Computed values

Al₂CaGa₂LiZn₄ (space group C222, orthorhombic) / r2SCAN+D3(BJ) (remark: doubtful: the cell and its end members may not have kept one structure) / ΔH_mix relative to CaZn₂GaAl (I4̄m2) and LiZn₂GaAl (I4̄m2): 5.063 meV atom⁻¹